DFT results

Formula; Symmetry; Case; Method; Result
2H-cuprous aluminate; P6_3/mmc; (11-20) facet, 7.1 Å film; hybrid DFT (HSE06); calculated smallest direct gap 2.961 eV
C54 titanium digermanide; -; (010) facet, 4.3 Å film; DFT (PBE); work function φ 4.74 eV